Computed values

When a slab cut parallel to the (110) plane of NiPt (about 12 Å thick ({100} on the underlying cubic axes), with Si for the outermost Pt) is calculated with DFT-PBEsol, the DOS within ~0.2 eV of E_F is 1.189 states/eV per atom, the DOS spin polarization near E_F is -36.71 % and the largest on-site spin moment is 0.538 μB.
We ran DFT-PBE on IrCuAl2 (110) (P4/mmm, #123) (8.4 Å film) (remark: doubtful) and found that its DOS within ~0.2 eV of E_F is 0.413 states/eV per atom.
When CuPbO2 (P4mm) is calculated with rev-vdW-DF2 (remark: doubtful), the DOS within ~0.2 eV of E_F is 0.274 states/eV per atom.
We ran DFT-r2SCAN on ZrSi2 (110) (Fddd, #70) (8.8 Å film) and found that its DOS within ~0.2 eV of E_F is 0.522 states/eV per atom.
When NiSi (001) (Pmmn, #59) (4.7 Å film) is calculated with DFT-r2SCAN (remark: doubtful), the DOS within ~0.2 eV of E_F is 0.336 states/eV per atom.
When the (110) surface of TaVC2 (P4/mmm) (6.5 Å film) is calculated with DFT-PBEsol, the DOS within ~0.2 eV of E_F is 0.638 states/eV per atom.
We ran DFT-PBEsol on Hf2Ti2C3N (R-3m) and found that its DOS within ~0.2 eV of E_F is 0.235 states/eV per atom.
When Pt2GeSi (100) (Pmma, #51) (7.4 Å film) is calculated with DFT-PBEsol, the DOS within ~0.2 eV of E_F is 0.273 states/eV per atom.
We ran PBE+D2 on K (Im-3m, #229) and found that its DOS within ~0.2 eV of E_F is 0.738 states/eV per atom and its mean Fermi speed is 8.365 10⁵ m/s.
When a slab cut parallel to the (111) plane of LuGa3 (about 10 Å thick) is calculated with DFT-PBE (remark: doubtful), the DOS within ~0.2 eV of E_F is 0.445 states/eV per atom.
When Ge3C (100) (P-4m2, #115) (5.4 Å film) is calculated with DFT-PBEsol, the DOS within ~0.2 eV of E_F is 0.298 states/eV per atom.
We ran DFT-PBEsol on h-TiAl2 (010) (18.1 Å film) and found that its DOS within ~0.2 eV of E_F is 0.460 states/eV per atom.
When fcc Au (111) (21.2 Å film) is calculated with DFT-PBEsol, the DOS within ~0.2 eV of E_F is 0.300 states/eV per atom.
When the (11-20) surface of LaNi2Si (R-3m) (8.0 Å film) is calculated with rVV10, the DOS within ~0.2 eV of E_F is 0.807 states/eV per atom.
We ran DFT-r2SCAN on YFe2Si2 (100) (I4/mmm, #139) (9.8 Å film) (remark: doubtful) and found that its DOS within ~0.2 eV of E_F is 0.946 states/eV per atom.
We ran DFT-PBE on alpha-Bi2Pd (001) (11.2 Å film) (remark: doubtful) and found that its DOS within ~0.2 eV of E_F is 0.502 states/eV per atom.
We ran DFT-PBEsol on L12 MnPt3 (111) (Pm-3m, #221) (9.1 Å film) and found that its DOS within ~0.2 eV of E_F is 0.966 states/eV per atom, its DOS spin polarization near E_F is -0.60 % and its largest on-site spin moment is 4.369 μB.
When a two-dimensional (2D) nanosheet of monoclinic MoTe2 (1 layer) is calculated with LDA (VWN), the DOS within ~0.2 eV of E_F is 0.268 states/eV per atom.
When the (11-20) surface of CoCu (P-6m2) (8.6 Å film) is calculated with DFT-PBEsol, the DOS within ~0.2 eV of E_F is 1.076 states/eV per atom, the DOS spin polarization near E_F is -66.51 % and the largest on-site spin moment is 1.800 μB.
When the (11-20) surface of ZrWC2 (P-6m2) (9.3 Å film) is calculated with WC, the DOS within ~0.2 eV of E_F is 0.533 states/eV per atom.
We ran r2SCAN+rVV10+SOC on a two-dimensional (2D) nanosheet of HfSTe (P3m1, #156) (3 layers) and found that its DOS within ~0.2 eV of E_F is 0.157 states/eV per atom.
We ran PBE+rVV10L on a slab cut parallel to the (100) plane of TiMoSi2 (about 8 Å thick (on the ordered crystal's own axes), with Zr for the outermost Ti) and found that its DOS within ~0.2 eV of E_F is 0.628 states/eV per atom.
When Fe4Ni3 (C2/m, #12) is calculated with DFT-PBE, the DOS within ~0.2 eV of E_F is 1.016 states/eV per atom, the DOS spin polarization near E_F is -55.06 % and the largest on-site spin moment is 2.602 μB.
When the (100) surface of CaFeCoAs2 (I-4m2) (3.9 Å film) is calculated with PW91 (remark: doubtful), the DOS within ~0.2 eV of E_F is 1.215 states/eV per atom.
We ran DFT-r2SCAN on a two-dimensional (2D) nanosheet of Pt2Se3Te (P3m1, #156) (3 layers) and found that its DOS within ~0.2 eV of E_F is 0.226 states/eV per atom.
When HfWO4 (010) (Cmmm, #65) (7.0 Å film) is calculated with DFT-PBE, the DOS within ~0.2 eV of E_F is 0.686 states/eV per atom.
When the (110) surface of Fe2CoNi (P4/mmm) (8.2 Å film) is calculated with DFT-PBE, the DOS within ~0.2 eV of E_F is 0.808 states/eV per atom, the DOS spin polarization near E_F is -63.40 % and the largest on-site spin moment is 2.924 μB.
When GaNbSi2 (001) (P2_1, #4) (10.0 Å film) is calculated with DFT-PBE, the DOS within ~0.2 eV of E_F is 0.398 states/eV per atom.
We ran optB88-vdW on HfTiGe2Si2 (110) (F222, #22) (4.3 Å film) and found that its DOS within ~0.2 eV of E_F is 0.493 states/eV per atom.
When C40 TaSi2 (0001) (10.9 Å film) is calculated with revPBE, the DOS within ~0.2 eV of E_F is 0.713 states/eV per atom.
We ran DFT (LDA) on BaCoNiAs2 (100) (I-4m2, #119) (4.0 Å film) and found that its DOS within ~0.2 eV of E_F is 0.844 states/eV per atom, its DOS spin polarization near E_F is -29.38 % and its largest on-site spin moment is 0.443 μB.
We ran DFT-PBEsol on the (100) surface of MoWSi4 (Cmmm) (9.0 Å film) and found that its DOS within ~0.2 eV of E_F is 0.456 states/eV per atom.